Calculated properties

formula  system  theory  dTS(C–Si) of the bond formed in the reaction [angstrom]  dTS(O–Si) of the bond formed in the reaction [angstrom]  transition-state distance of the cleaved Si-Si bond [angstrom]  TS imaginary frequency (lower bound) [cm^-1]
2×1-reconstructed Si(100) with both atoms of each dimer terminated by one H apiece  reaction Ru(acac)2(CO)2 → RuC12H14O6* (in which the surface's Si-Si bond parts; Ru(acac)2(CO)2 = bis(acetylacetonato)dicarbonylruthenium), A = 2.36 nm² per cell  r²SCAN+rVV10  2.88  1.94  3.01  299